Calculated properties

## gas-phase reaction RuCl4 → RuCl3 + Cl
optB88-vdW//PBE0-D3(BJ) results
remark: not checked against measurements; a ground state's spin is unsure
reaction enthalpy at 298 K: 284.4 kJ mol⁻¹

## gas-phase reaction Mo(thd)3 + H2 → MoH(thd)2 + Hthd, thd: 2,2,6,6-tetramethyl-3,5-heptanedionato
ωB97M-V//PBE0-D3(BJ) results
remark: not checked against measurements
reaction enthalpy at 298 K: 204.4 kJ mol⁻¹
Gibbs free energy of reaction at 298 K and 1 bar: 177 kJ mol⁻¹
Gibbs free energy of reaction at 500 K and 1 bar: 158 kJ mol⁻¹
Gibbs free energy of reaction at 700 K and 1 bar: 139 kJ mol⁻¹